{"formula": "Be₂(BO₃)(OH)·H₂O", "sg": "No. 1", "xc": "r²SCAN+rVV10", "mean Bader atomic volume of beryllium [Å³]": 1.3, "mean Bader atomic volume of hydrogen [Å³]": 1.7, "mean Bader atomic volume of boron [Å³]": 1.7, "mean Bader atomic volume of oxygen [Å³]": 15.6}
{"formula": "WFeIr6", "sg": "P4/mmm", "xc": "r²SCAN", "calculated bandgap energy [eV]": 0.00}
{"formula": "ZnMnTa₂O₈", "sg": "No. 5", "xc": "r²SCAN+U", "spontaneous magnetization [T]": 0.27}
{"formula": "Sc₄Mg₅Ag", "sg": "No. 123", "xc": "r²SCAN", "average Bader charge of Sc [e]": 0.87, "average Bader charge of Mg [e]": -0.26, "average Bader charge of Ag [e]": -2.15}
{"formula": "SrMg₂", "sg": "No. 227", "xc": "r²SCAN", "remark": "metallic, and in good metals electrons carry most of the heat", "B/G": 1.58, "compressional wave velocity [km/s]": 4.55, "shear wave velocity [km/s]": 2.67, "mean sound speed [km/s]": 2.96, "Debye temp. [K]": 279, "minimum lattice thermal conductivity [W m-1 K-1]": 0.55}
{"formula": "Pb₂InAlS₅", "sg": "No. 36", "xc": "r²SCAN", "calculated bandgap energy [eV]": 1.73}
{"formula": "Zn7Ga3", "sg": "P-1", "xc": "r²SCAN", "L* value": 90, "redness (a*)": -1, "CIELAB yellow-blue coordinate b*": -2, "C* value in CIELAB color space": 2}
{"formula": "MgGa2S4", "sg": "I-4", "xc": "r²SCAN", "convex hull distance ΔE_hull [meV atom⁻¹]": 6, "atomisation energy per atom [eV per atom]": 3.82, "ρ [g/cm^3]": 3.12}
{"formula": "BaPd₂Sn₃", "sg": "No. 12", "xc": "r²SCAN", "mean Bader atomic volume of barium [Å³]": 26.6, "mean Bader atomic volume of palladium [Å³]": 23.2, "mean Bader atomic volume of tin [Å³]": 24.7}
{"formula": "Mg5ZnIn8", "sg": "I-4", "xc": "r²SCAN", "free-carrier plasma energy without interband screening [eV]": 5.45, "minimum unscreened ħω_p over polarizations [eV]": 4.30, "energy of the lowest plasmon mode [eV]": 11.30, "localized surface plasmon resonance quality factor −ε_1/ε_2 at 633 nm": 1.4, "total solar absorptance of an opaque surface [%]": 16, "daylight transmission at 10 nm thickness [%]": 14}
{"formula": "Ni₃Co₃S₈", "sg": "No. 166", "xc": "r²SCAN", "Ni 3d partial density of states at the Fermi level per eV per Ni atom": 0.28, "Co 3d partial density of states at the Fermi level per eV per Co atom": 0.59, "S 3p partial density of states at the Fermi level per eV per S atom": 0.29}
{"formula": "YRh₃Cu₂", "sg": "No. 191", "xc": "r²SCAN", "net magnetic moment μ [Bohr magnetons per atom]": 0.00}
{"formula": "HfZrMoPd", "sg": "No. 216", "xc": "r²SCAN", "elastic modulus c11 [GPa]": 273, "elastic modulus c12 [GPa]": 110, "elastic modulus c44 [GPa]": 63.7}
{"formula": "MnNb₃O₈", "sg": "No. 8", "xc": "r²SCAN+U", "mean Bader atomic volume of manganese [Å³]": 10.8, "mean Bader atomic volume of niobium [Å³]": 9.9, "mean Bader atomic volume of oxygen [Å³]": 15.1}
{"formula": "Sc₂GeO₅", "sg": "No. 15", "xc": "r²SCAN", "modulus of rigidity [GPa]": 58.0, "Young's modulus (Y) [GPa]": 151, "lateral contraction ratio ν": 0.30, "ρ [g/cm^3]": 4.04, "hydrostatic bulk modulus [GPa]": 125, "universal anisotropic index": 0.51}
{"formula": "TlMnAs₃S₆", "sg": "No. 159", "xc": "r²SCAN", "heat of formation [eV per atom]": -0.40}
{"formula": "CaAl₂Sn₂", "sg": "No. 164", "xc": "r²SCAN", "mean atomic volume [Å³ per atom]": 26.3}
{"formula": "RbWF6", "sg": "P-1", "xc": "r²SCAN+U", "convex hull distance ΔE_hull [meV atom⁻¹]": 0.0, "ρ [g/cm^3]": 4.94}
{"formula": "Ca₂AlRuO₆", "sg": "No. 12", "case": "99Ru Mössbauer resonance", "xc": "r²SCAN", "isomer shift (IS) at the Ru site relative to Ru metal [mm/s]": 0.06, "ruthenium nuclear quadrupole coupling e²Qq [mm/s]": 0.05, "principal component of the electric field gradient at the ruthenium site [×10²¹ V/m²]": 0.62, "EFG asymmetry parameter η at the Ru site": 0.92}
{"formula": "LaCu₄Al₂", "sg": "No. 139", "xc": "r²SCAN", "D(E_F) [per eV per atom]": 0.40}
{"formula": "MnCoPt₂", "sg": "No. 123", "xc": "r²SCAN", "principal component of the electric field gradient at the manganese site [×10²¹ V/m²]": -1.65, "EFG asymmetry parameter η at the Mn site": 0.60, "abs(C_Q) for Mn [MHz]": 13.2, "maximum manganese nuclear quadrupole resonance (NQR) frequency [MHz]": 3.73, "principal component of the electric field gradient at the cobalt site [×10²¹ V/m²]": -4.17, "EFG asymmetry parameter η at the Co site": 0.50}
{"formula": "Cu3Ag4", "sg": "I4mm", "xc": "r²SCAN", "Cu–Cu nearest-neighbor distance [Å]": 2.46, "nearest-neighbour Cu–Ag distance [Å]": 2.69, "Ag–Ag nearest-neighbor distance [Å]": 2.84}
{"formula": "Li₂MgSnCl₆", "sg": "No. 146", "xc": "r²SCAN", "mean atomic volume [Å³ per atom]": 22.4}
{"formula": "K3PmAc2S6", "sg": "C2/m", "xc": "r²SCAN+rVV10", "electron effective mass along b [m_e]": 0.51, "m_e* at 5° from the ab-plane normal [m_e]": 0.61, "m_e* at 5° from a [m_e]": 0.76}